DFT results

rhombohedral perovskite lanthanum aluminium oxide, interstitial Fe (Fe(i)) diffusion, path: the lowest for long-range travel along one line, charge +3 by DFT (r2SCAN) (remark: rough, as the host's stress is far from linear; a rival form or path lies close; the supercell may bias an open shell's anisotropy; a doubtful electronic state; not checked against measurements) → migration energy E_m at ΔV/V_0 = -1.5% (hydrostatic) 2.385 eV, migration energy E_m at ΔV/V_0 = +1.5% (hydrostatic) 2.181 eV, hopping barrier for (001) biaxial strain of +2% 1.837 eV
boron nitride (space group F-43m), interstitial Be (Be(i)) diffusion, path: the lowest for long-range travel, charge +2 by DFT (r2SCAN) (remark: not checked against measurements) → migration energy E_m at ΔV/V_0 = -1.5% (hydrostatic) 1.950 eV, migration energy E_m at ΔV/V_0 = +1.5% (hydrostatic) 1.884 eV, activation energy for migration in the most favorable orientation, (001) biaxial strain of -2% 1.979 eV, activation energy for migration in the most favorable orientation, (001) biaxial strain of +2% 1.840 eV, diffusion barrier for the most favourable orientation under uniaxial [110] loading, strain -1% 1.897 eV, diffusion barrier for the most favourable orientation under uniaxial [110] loading, strain +1% 1.865 eV
tetragonal rutile tin(IV) oxide, vacancy-mediated Ge diffusion on the Sn sublattice, path: the lowest for long-range travel, charge -4 by DFT (r2SCAN) (remark: depends on the cell's size; a rival form or path lies close; not checked against measurements) → migration energy E_m at ΔV/V_0 = -1.5% (hydrostatic) 2.901 eV, migration energy E_m at ΔV/V_0 = +1.5% (hydrostatic) 2.484 eV, hopping barrier for (001) biaxial strain of -2% 3.139 eV, hopping barrier for (001) biaxial strain of +2% 2.221 eV, diffusion barrier for the most favourable orientation under uniaxial [100] loading, strain -1% 2.724 eV, diffusion barrier for the most favourable orientation under uniaxial [100] loading, strain +1% 2.635 eV
CuAu-I ordered InGaAs2 (space group P-4m2), Br migration by the interstitial mechanism, an ordered alloy, path: the lowest for long-range travel within one plane, charge -1 by DFT (r2SCAN) (remark: not checked against measurements) → migration energy E_m at ΔV/V_0 = -1.5% (hydrostatic) 1.050 eV, migration energy E_m at ΔV/V_0 = +1.5% (hydrostatic) 0.949 eV, hopping barrier for (001) biaxial strain of -2% 1.166 eV, hopping barrier for (001) biaxial strain of +2% 0.901 eV, migration energy at -1% strain under uniaxial stress along [100] of the tetragonal cell, most favorable orientation 1.065 eV, migration energy at +1% strain under uniaxial stress along [100] of the tetragonal cell, most favorable orientation 0.998 eV
B3 aluminium arsenide, interstitial Mn (Mn(i)) diffusion, path: the lowest for long-range travel, charge +2 by DFT (r2SCAN) (remark: not checked against measurements) → migration energy E_m at ΔV/V_0 = -1.5% (hydrostatic) 0.934 eV, migration energy E_m at ΔV/V_0 = +1.5% (hydrostatic) 0.880 eV, activation energy for migration in the most favorable orientation, (001) biaxial strain of -2% 0.938 eV, activation energy for migration in the most favorable orientation, (001) biaxial strain of +2% 0.863 eV, diffusion barrier for the most favourable orientation under uniaxial [110] loading, strain -1% 0.906 eV, diffusion barrier for the most favourable orientation under uniaxial [110] loading, strain +1% 0.889 eV
sinoite (disilicon dinitride oxide), interstitial Fe (Fe(i)) diffusion, path: the lowest for long-range travel along one line, charge +2 by DFT (r2SCAN) (remark: the supercell may bias an open shell's anisotropy; a doubtful electronic state; not checked against measurements) → migration energy E_m at ΔV/V_0 = -1.5% (hydrostatic) 0.780 eV, migration energy E_m at ΔV/V_0 = +1.5% (hydrostatic) 0.522 eV, hopping barrier for (001) biaxial strain of -2% 0.961 eV, hopping barrier for (001) biaxial strain of +2% 0.394 eV, E_m under [100] uniaxial stress at -1% strain 0.630 eV, E_m under [100] uniaxial stress at +1% strain 0.662 eV
cubic Sc2O3 (space group Ia-3), Ge migration by the interstitial mechanism, path: the lowest for long-range travel, charge +4 by DFT (r2SCAN) (remark: a rival form or path lies close; not checked against measurements) → migration energy E_m at ΔV/V_0 = -1.5% (hydrostatic) 1.883 eV, migration energy E_m at ΔV/V_0 = +1.5% (hydrostatic) 1.683 eV, activation energy for migration in the most favorable orientation, (001) biaxial strain of -2% 1.680 eV, diffusion barrier for the most favourable orientation under uniaxial [110] loading, strain -1% 1.688 eV, diffusion barrier for the most favourable orientation under uniaxial [110] loading, strain +1% 1.606 eV
fcc nickel, vacancy-mediated Zr diffusion on the Ni sublattice, path: the lowest for long-range travel by RPBE (remark: this method missed its lab check) → migration energy E_m at ΔV/V_0 = -1.5% (hydrostatic) 1.216 eV, migration energy E_m at ΔV/V_0 = +1.5% (hydrostatic) 1.132 eV, activation energy for migration in the most favorable orientation, (111) biaxial strain of -2% 1.271 eV, activation energy for migration in the most favorable orientation, (111) biaxial strain of +2% 1.124 eV, diffusion barrier for the most favourable orientation under uniaxial [100] loading, strain -1% 1.135 eV, diffusion barrier for the most favourable orientation under uniaxial [100] loading, strain +1% 1.127 eV
zincblende zinc monosulfide, vacancy-mediated Li diffusion on the Zn sublattice, path: the lowest for long-range travel, charge -3 by DFT (r2SCAN) (remark: the pair may not be bound; not checked against measurements) → migration energy E_m at ΔV/V_0 = -1.5% (hydrostatic) 1.179 eV, migration energy E_m at ΔV/V_0 = +1.5% (hydrostatic) 1.199 eV, activation energy for migration in the most favorable orientation, (001) biaxial strain of -2% 1.038 eV, activation energy for migration in the most favorable orientation, (001) biaxial strain of +2% 1.110 eV, diffusion barrier for the most favourable orientation under uniaxial [110] loading, strain -1% 1.141 eV, diffusion barrier for the most favourable orientation under uniaxial [110] loading, strain +1% 1.173 eV
cubic yttrium sesquioxide (space group Ia-3), vacancy-mediated Cl diffusion on the O sublattice, path: the lowest for long-range travel, charge +1 by DFT (r2SCAN) (remark: a change of spin could lower the barrier; a rival form or path lies close; not checked against measurements) → migration energy E_m at ΔV/V_0 = -1.5% (hydrostatic) 2.101 eV, migration energy E_m at ΔV/V_0 = +1.5% (hydrostatic) 2.061 eV, activation energy for migration in the most favorable orientation, (001) biaxial strain of -2% 2.035 eV, activation energy for migration in the most favorable orientation, (001) biaxial strain of +2% 1.947 eV, diffusion barrier for the most favourable orientation under uniaxial [110] loading, strain -1% 2.055 eV, diffusion barrier for the most favourable orientation under uniaxial [110] loading, strain +1% 2.067 eV